Computed values

crystal	space group	system	method	remark	computed bandgap [eV]	experimental value
hexagonal K3P (potassium phosphide)	No. 194	-	TPSS	-	0.3	-
rhombohedral BaSiF6 (barium hexafluorosilicate)	No. 166	+3% uniaxial deformation along [0001], cell otherwise fixed	HSE06	-	9.8	-
monoclinic ordered Ga0.4Al0.6Sb	No. 8	-	DD-RSH-CAM	-	1.3	-
trigonal SnSi2Ge3	No. 156	-	LDA	-	0.0	-
monoclinic WO3	P21/c	+3% uniaxial strain along [010]	HLE17	doubtful: the cells may differ in a second way, such as a distortion that only some of them made, so their differences needn't come from the stated change	1.4	unstrained WO3 (P21/c): band gap 2.7 eV (indirect)
cubic TaAlCu4	No. 216	-	HISS	-	0.0	-
tetragonal Zr2NiAl8	No. 123	-	PBEsol+DMFT	-	0.0	-
monoclinic Ba2Nb2O7	No. 12	under uniaxial strain of -1.5% in the [010] direction	GW (G0W0@PBEsol)	-	5.7	-
hexagonal LuSeF	No. 187	-	DD-PBE0	-	2.7	-
LaSbO4	I41/a	-	r²SCAN+D3(BJ)	-	3.5	-
rhombohedral CsNaLiSb	No. 160	-	HSE06	-	0.7	-
cotunnite-type CaH2	Pnma	-	SCAN+rVV10	-	3.5	-